DFT results

With G0W0@HSE06 with spin-orbit coupling, we obtain for trigonal Bi2Te (space group P-3m1) an inversion energy by G0W0 (negative if inverted) of -0.79 eV, a margin of the class by G0W0 of 0.02 eV and a lasting inversion energy by G0W0 of -0.02 eV.

Calculations on tetradymite (Bi2Te2S) with G0W0@HSE06 with spin-orbit coupling yield an inversion energy by G0W0 (negative if inverted) of 0.08 eV, a margin of the class by G0W0 of 0.08 eV and a lasting inversion energy by G0W0 of 0.08 eV.